K$_5$NaP$_2$ (P3m1) by SevenNet-0 (machine-learned potential) (remark: doubtful: the cell and its end members may not have kept one structure) → energy of mixing from Na3P and K3P in the P63/mmc structure 20.59 meV/atom